Calculated properties

NaAgF2 (R-3m); PET-MAD-S 1.6+D3(BJ) (machine-learned potential); cell volume per atom 14.7 Å³/atom
VW2S4 (C2/m); RPA@PBEsol (remark: doubtful: it includes the strain energy of another functional's geometry); E_form -0.76 eV/atom
BaSr3O3 (R3m); vdW-DF-C09; cell volume per atom 26.6 Å³/atom
Sc2InTe2S2 (C2/m); LDA (remark: doubtful: it includes the strain energy of another functional's geometry); E_form -1.24 eV/atom
Zr3Pt2RuZn3 (P-62m); HISS; mean density of states in a window of roughly ±0.2 eV centred on EF 0.576 states/eV per atom
MnRu3Sn8 (P422); mBEEF; net magnetic moment μ 0.34 μB per atom
Mg2Zn5S7 (R3m), fixed Mg2Cd5S7 cell; vdW-DF-cx; calculated band gap Eg 1.47 eV
LiSrCuF6 (P312), +2.25% uniaxial deformation along [1-100], cell otherwise fixed; HSE06; net magnetic moment μ 0.22 μB per atom
SnGe2O6 (P-31m); r²SCAN+D3(BJ); cell volume per atom 10.0 Å³/atom
Au3Zn (P63/mmc); PBEsol; intrinsic resistivity at 300 K 9.1 μΩ-cm
In2O3 (R3m); DD-RSH-CAM; calculated band gap Eg 2.70 eV [expt.: In2O3 (cubic, Ia-3): band gap 2.8 eV (direct)]
NiFe2ZnN (P4/mmm); r2SCAN; cell volume per atom 10.8 Å³/atom
BaVNiSb2 (I-4m2); PBEsol; E_form -0.43 eV/atom
V2Pd (P4/nmm); PET-OMAD-S (machine-learned potential); bulk elastic modulus 188 GPa
Zn3CdSSe2Te (Cm); HSE06; mass density 5.181 g/cc; mean NN distance 2.461 angstrom; a-axis lattice constant 13.69 angstrom; unit-cell edge length b 4.149 angstrom; unit cell dimension c 7.169 angstrom; β angle of the conventional unit cell 99.65 deg
NaB2NbO6 (R-3); MACE-MPA-0 (machine-learned potential); arithmetic mean of the Voigt and Reuss shear moduli 32.57 GPa; VRH Young's modulus 80.93 GPa; C11 176.0 GPa; C12 18.47 GPa; C13 18.79 GPa; C33 61.41 GPa
MoNi6In (P4/mmm); PBEsol; calculated band gap Eg 0.00 eV
ordered In0.5Al0.5S (C2/c); r2SCAN; a-axis lattice constant 9.934 angstrom; unit-cell edge length b 8.328 angstrom; unit cell dimension c 5.879 angstrom; mass density 3.444 g/cc; mean NN distance 2.427 angstrom; β angle of the conventional unit cell 125.3 deg
LaAlSn (P-6m2); r2SCAN; wavenumber of the lowest-lying optical phonon at the Brillouin zone centre (negative if imaginary) -60.54 cm-1
Al5N2PSbAs (Cm); PBEsol; E_form -0.53 eV/atom
BaCuAl2 (R-3m); PBEsol (remark: without LO-TO splitting); highest optical phonon frequency at Γ 318 cm-1
AgAlS2 (R-3m), -2.4% uniaxial deformation along [1-100]; PBEsol; wavenumber of the lowest-lying optical phonon at the Brillouin zone centre (negative if imaginary) 64.82 cm-1
Sc2ZnSb (Amm2); PET-OMAD-S (machine-learned potential); bulk elastic modulus 75 GPa
Li2CdSiSe4 (I-4); PBEsol; E_form -0.80 eV/atom